* Co₄NbSc₃ (space group P4/mmm): SevenNet-0 (machine-learned potential) elastic stiffness c44 34.07 GPa, polycrystalline Poisson's ratio ν (Hill average) 0.403, polycrystalline longitudinal sound velocity 5.379 km s⁻¹, shear sound speed (polycrystalline) 2.165 km s⁻¹, elastic-constant Debye temperature T_D 295.6 K
* SnIn₂F₆ (space group Fm3̄m): PBEsol elastic stiffness c44 6.09 GPa, polycrystalline Poisson's ratio ν (Hill average) 0.363, polycrystalline longitudinal sound velocity 2.370 km s⁻¹, shear sound speed (polycrystalline) 1.098 km s⁻¹, elastic-constant Debye temperature T_D 141.7 K
* MoLiNaO₄ (space group I4̄): PET-OMat-S (machine-learned potential) elastic stiffness c44 12.95 GPa, polycrystalline Poisson's ratio ν (Hill average) 0.351, polycrystalline longitudinal sound velocity 3.940 km s⁻¹, shear sound speed (polycrystalline) 1.886 km s⁻¹, elastic-constant Debye temperature T_D 247.5 K
* V₅C₄N (space group R3̄m): PET-OMat-S (machine-learned potential) elastic stiffness c44 181.4 GPa, polycrystalline Poisson's ratio ν (Hill average) 0.230, polycrystalline longitudinal sound velocity 9.486 km s⁻¹, shear sound speed (polycrystalline) 5.620 km s⁻¹, elastic-constant Debye temperature T_D 892.1 K
* BiGaSe₂ (space group R3̄m): MACE-MPA-0 (machine-learned potential) elastic stiffness c44 28.57 GPa, polycrystalline Poisson's ratio ν (Hill average) 0.299, polycrystalline longitudinal sound velocity 2.932 km s⁻¹, shear sound speed (polycrystalline) 1.569 km s⁻¹, elastic-constant Debye temperature T_D 172.8 K
* BiNdTe (space group P4/nmm): PET-OMat-S (machine-learned potential) elastic stiffness c44 21.61 GPa, polycrystalline Poisson's ratio ν (Hill average) 0.263, polycrystalline longitudinal sound velocity 3.212 km s⁻¹, shear sound speed (polycrystalline) 1.823 km s⁻¹, elastic-constant Debye temperature T_D 190.1 K
* LuOH (space group F4̄3m): PBEsol+D3(BJ) elastic stiffness c44 78.41 GPa, polycrystalline Poisson's ratio ν (Hill average) 0.265, polycrystalline longitudinal sound velocity 5.221 km s⁻¹, shear sound speed (polycrystalline) 2.951 km s⁻¹, elastic-constant Debye temperature T_D 439.7 K
* In₃Co₄Mg (space group P4/mmm): MACE-MPA-0 (machine-learned potential) elastic stiffness c44 87.49 GPa, polycrystalline Poisson's ratio ν (Hill average) 0.286, polycrystalline longitudinal sound velocity 4.759 km s⁻¹, shear sound speed (polycrystalline) 2.607 km s⁻¹, elastic-constant Debye temperature T_D 351.4 K
* InGa4PSb4 (space group I-4): MACE-MPA-0 (machine-learned potential) elastic stiffness c44 36.04 GPa, polycrystalline Poisson's ratio ν (Hill average) 0.279, estimated Vickers hardness (empirical correlation) 3.869 GPa, polycrystalline longitudinal sound velocity 3.978 km s⁻¹, shear sound speed (polycrystalline) 2.204 km s⁻¹, elastic-constant Debye temperature T_D 238.8 K
* InMnAsSe (space group R3m): SevenNet-0 (machine-learned potential) (remark: not the ground state) elastic stiffness c44 13.69 GPa, polycrystalline Poisson's ratio ν (Hill average) 0.350, polycrystalline longitudinal sound velocity 3.771 km s⁻¹, shear sound speed (polycrystalline) 1.813 km s⁻¹, elastic-constant Debye temperature T_D 200.0 K
* Ag₃Na₂FrSb₂ (space group R3̄m): PET-MAD-S 1.6 (machine-learned potential) elastic stiffness c44 15.25 GPa, polycrystalline Poisson's ratio ν (Hill average) 0.262, polycrystalline longitudinal sound velocity 2.440 km s⁻¹, shear sound speed (polycrystalline) 1.386 km s⁻¹, elastic-constant Debye temperature T_D 144.7 K
* In₃Y₉O₂ (space group P3̄m1): MACE-MPA-0 (machine-learned potential) elastic stiffness c44 33.59 GPa, polycrystalline Poisson's ratio ν (Hill average) 0.255, polycrystalline longitudinal sound velocity 4.450 km s⁻¹, shear sound speed (polycrystalline) 2.552 km s⁻¹, elastic-constant Debye temperature T_D 290.2 K